r2SCAN predicts that an In atom (with a share of the trapped electrons; neighbours O at 2.09, 2.17 and 2.23 Å; nearest metal Zn at 2.62 Å; 2.74 Å from the defect) at interstitial H (charge -1; as a hydroxyl; nearest metals Zn at 2.3 Å, Zn at 2.5 Å, Zn at 2.7 Å, In at 2.7 Å and In at 2.7 Å) in amorphous oxide of In and Zn in the atomic ratio 1:3 (remark: a learned potential made the glass; it may ionize in a larger cell; metals trap two of the electrons, and in HSE06 such forms are almost never as stable as charge +1) has a Δn_s in the atomic sphere relative to the same atom without the defect of 0.17.